According to DFT-r2SCAN, Sr6CdHf(BO3)6 (R-3) (at 300 K) has a phonon frequency below which 50% of the heat is carried of 45 cm-1 and a phonon frequency below which 90% of the heat is carried of 129 cm-1.
At the r2SCAN and r2SCAN+rVV10 level, NbOI3 (C2) shows a frequency of the highest polar LO mode of 727 cm-1.
At the r2SCAN + spin-orbit coupling level, n-type carriers in CuAu-type InGaAs₂ (remark: The undoped crystal's own electrons and holes change the coefficient by 10 μV/K or more up to 10¹⁸ per cm³ at 900 K, and the second set's often at heavier doping and lower temperature too. Those values hang on the gap, and on giving electrons and holes the same relaxation time. r2SCAN usually makes a gap too narrow. HSE06 gives these bands a gap of 0.59 eV) shows a S (300 K, doping 1e+18 cm⁻³) of -96 uV/K and a S (300 K, doping 1e+19 cm⁻³) of -34 uV/K.
According to r2SCAN+U and HSE06, melilite-type Ba₂FeGe₂O₇ has a piezoelectric stress coefficient e_33 maximized over crystal orientation of 0.07 C/m², a maximum d_33 over all directions of 1.3 pC/N, a largest piezoelectric shear constant d of 4.2 pC/N, a magnitude of the hydrostatic piezoelectric coefficient d_h of 0.0 pC/N, a largest longitudinal open-circuit electric field per unit uniaxial stress of 15.4 mV m/N and a max. coupling kt² of 0.0 %.
At the DFT-r2SCAN level, trigonal YSiBO₅ (#144) (remark: signs depend on the cell's orientation) shows a piezoelectric strain constant d11 of 1.6 pC/N, a piezoelectric strain constant d14 of 0.3 pC/N, a piezoelectric strain constant d15 of 0.5 pC/N, a piezoelectric strain constant d22 of -0.3 pC/N, a piezoelectric strain constant d31 of -1.4 pC/N and a piezoelectric strain constant d33 of 1.3 pC/N.
According to r2SCAN+rVV10, orthorhombic Ba₂MgSe₃ (#62) (temp. 300 K) has a percentage ratio of third-order to harmonic forces under classical thermal sampling of 20, a % of heat-carrying phonon scattering from 4ph processes of 8 and a wave-like tunneling share of κ_L in percent of 7.
According to r2SCAN+rVV10 and r2SCAN, monoclinic CdBeTe₂ (#8) has a 44 component of the elastic stiffness tensor in Voigt notation of 26.8 GPa, a 55 component of the elastic stiffness tensor in Voigt notation of 24.7 GPa, a 66 component of the elastic stiffness tensor in Voigt notation of 17.7 GPa, a 15 component of the elastic stiffness tensor in Voigt notation of 1.7 GPa, a 25 component of the elastic stiffness tensor in Voigt notation of 5.1 GPa and a 35 component of the elastic stiffness tensor in Voigt notation of -8.0 GPa.
According to DFT-r2SCAN, the F 1s core level of orthorhombic Sr₂SnSe₃F₂ (#62) (reference: LiF, in space group 225) has a core-level shift of 1.82 eV, an initial-state core-level shift of 3.38 eV and a final-state contribution to the core-level shift of -1.56 eV.
According to DFT-r2SCAN, cubic HfRh (#221) has a Hf phonon band center of 111 cm-1 and a Rh phonon band center of 85 cm-1.
According to DFT-r2SCAN, tetragonal Ba₂Fe₂OSe₂F₂ (#139) has a distance between the nearest iron and oxygen atoms of 2.09 Å, a distance between the nearest barium and fluorine atoms of 2.62 Å and a distance between the nearest iron and selenium atoms of 2.72 Å.
According to DFT-r2SCAN, C40 NbSi₂ has a root-mean-square Fermi velocity of 0.45 ×10⁶ m/s, an Allen–Dynes logarithmically averaged phonon energy of 29 meV, a coupling-weighted RMS phonon energy of 32 meV, a λ⟨ω²⟩ of 370 meV², a phonon energy at which the cumulative electron-phonon coupling λ(ω) reaches half its total of 28 meV and an energy of the highest-frequency phonon mode of 51 meV.
According to r2SCAN+rVV10 and r2SCAN, tetragonal LaPS₄ (#142) has a centre wavenumber of the strongest Raman band of 424 cm-1, an integrated intensity of the strongest Raman line as a percentage of the total of 35, an absolute Raman efficiency of the dominant peak of 1200 ×10⁻⁹ per cm per sr, a total Raman scattering efficiency of 3400 ×10⁻⁹ per cm per sr and an average electronic permittivity ε_el of 5.23.
According to r2SCAN+rVV10, SrGa2Te2Se2 (Cccm) (at 300 K) has a phonon thermal conductivity in the a direction inside one 100 nm grain of 1.8 W/(m K), an intragrain lattice thermal conductivity along b for a grain size of 100 nm of 0.95 W/(m K) and a c-axis κ_ph within one 100 nm crystallite of 0.79 W/(m K).
At the DFT-r2SCAN level, BiInO3 (R-3) shows a constant-volume specific heat capacity at 298 K of 0.284 J g⁻¹ K⁻¹.
At the r2SCAN+U level, orthorhombic MnInGaO₄ (#74) (temp. 600 K) shows a phonon thermal conductivity in the a direction inside one 100 nm grain of 4.7 W/(m K), an intragrain lattice thermal conductivity along b for a grain size of 100 nm of 5.4 W/(m K) and a c-axis κ_ph within one 100 nm crystallite of 4.7 W/(m K).
At the r2SCAN+U level, trigonal SrMnSbO₆ (#149) shows a u_rms of Sr along c at 298 K of 0.082 Å, an rms displacement of Sr perpendicular to c at 298 K of 0.107 Å, a u_rms of Mn along c at 298 K of 0.102 Å, an rms displacement of Mn perpendicular to c at 298 K of 0.079 Å, a u_rms of Sb along c at 298 K of 0.090 Å and an rms displacement of Sb perpendicular to c at 298 K of 0.078 Å.